Computed values

Compound	Space group	Case	Functional	Magnetization M [Bohr magnetons per atom]
Hf5Fe4Al(1 0 1)	No. 123	film thickness 12.2 Å	r2SCAN meta-GGA	0.42
Rh5Ni4	I4/mmm	-	r2SCAN meta-GGA	0.85
FeRhPdZn(1 1 0)	No. 216	film thickness 6.3 Å	DFT (PBEsol)	1.00
Heusler TiCo2Sn(1 1 0)	-	film thickness 4.2 Å	DFT (PBEsol)	0.00
NiI3	No. 148	free-standing 2D crystal, 1L	DFT-LDA	0.25
NiGaSn2O6	R3	-	optB86b-vdW+SOC	0.15
FeCoPt(1 1 0)	No. 107	film thickness 3.8 Å	PBEsol+SOC	1.76
NaCoF3	Cmcm	-	r²SCAN+rVV10	0.60
NbV2S6	No. 162	-	rVV10	0.20
Ru2RhCo3(11-20)	No. 156	film thickness 7.9 Å	DFT (PBEsol)	0.89
Nb2CrMn3Ru6	No. 12	-	HSE06 hybrid DFT	1.15
FePt8	-	(100)-oriented film, thickness ≈ 8 Å, indexed as {110} in the underlying cubic cell, Pd substituted for the outermost Pt	DFT (PBEsol)	0.58